[CAM-B3LYP] Cu3N (space group Pm-3m): calculated band gap = 3.69 eV; vs measured: optical gap = 1.92 eV (anti-ReO3, UV-vis absorption)
[HISS+SOC] tetragonal AgCuBeGeSe4 (space group I-4, No. 82): calculated band gap = 0.99 eV
[DFT (PBEsol)] Ga4PAsSb2 (space group Pmm2): calculated band gap = 0.00 eV
[hybrid DFT (HSE06)] cubic InIrFeHf (space group F-43m, No. 216), +2.4% (110) biaxial strain (remark: doubtful): calculated band gap = 0.53 eV